DFT results

Crystal, Space group, Functional, B_0 [GPa]
Cu₂O₇Pb₂, Fd-3m, r²SCAN+U, 175
Li₃MgNi₃O₈Ru, P2, r²SCAN+U, 140
MoNiO₃, P-1, r²SCAN+U, 183
CrMn₃TiZr, P6₃mc, DFT-r2SCAN, 62
URuIr2, P4/mmm, DFT-r2SCAN, 283
Ni5H4, R-3m, DFT-r2SCAN, 219
TcMn2Fe, Pmmm, DFT-r2SCAN, 135
FeMn₂O₃, Ibam, DFT-r2SCAN, 115